DFT results

Pd₁₅Fe₄Te in P4/mmm, #123 | r2SCAN+SOC | magneto-crystalline anisotropy energy density K_MCA -0.47 MJ/m³ | anisotropy energy E_ani -0.22 meV per magnetic atom
Ti₃MnMg₂S₈ in R-3m, #166 | r2SCAN+SOC | magneto-crystalline anisotropy energy density K_MCA 0.017 MJ/m³ | anisotropy energy E_ani 0.0072 meV per magnetic atom | anisotropy field B_a 0.14 T | magnetic hardness parameter √(K/(μ₀M_s²)) 0.49 | theoretical maximum energy product 17 kJ/m³
Ga₄RhCo₂ in I4/mmm, #139 | r2SCAN+SOC | magneto-crystalline anisotropy energy density K_MCA -0.35 MJ/m³ | anisotropy energy E_ani -0.11 meV per magnetic atom
MnVTa₂ in P4/mmm, #123 | r2SCAN+SOC | magneto-crystalline anisotropy energy density K_MCA -0.99 MJ/m³ | anisotropy energy E_ani -0.37 meV per magnetic atom
Al₃MnMg₂ in Cmcm, #63 | r2SCAN+SOC | magneto-crystalline anisotropy energy density K_MCA 0.015 MJ/m³ | anisotropy energy E_ani 0.0099 meV per magnetic atom
Ni₂Co₃Fe₃ in Immm, #71 | r2SCAN+SOC | magneto-crystalline anisotropy energy density K_MCA 0.088 MJ/m³ | anisotropy energy E_ani 0.0061 meV per magnetic atom | anisotropy field B_a 0.11 T | magnetic hardness parameter √(K/(μ₀M_s²)) 0.16 | theoretical maximum energy product 166 kJ/m³
Zn₈Fe in Immm, #71 | r2SCAN+SOC | magneto-crystalline anisotropy energy density K_MCA 0.12 MJ/m³ | anisotropy energy E_ani 0.097 meV per magnetic atom | anisotropy field B_a 1.3 T | magnetic hardness parameter √(K/(μ₀M_s²)) 1.68 | theoretical maximum energy product 11 kJ/m³
Pd₄FeV in P4/mmm, #123 | r2SCAN+SOC | magneto-crystalline anisotropy energy density K_MCA 0.56 MJ/m³ | anisotropy energy E_ani 0.15 meV per magnetic atom